DFT results

Calculations on Zr5Ge3C in P63/mcm with r²SCAN yield a volume per atom of 17.8 Å³ per atom.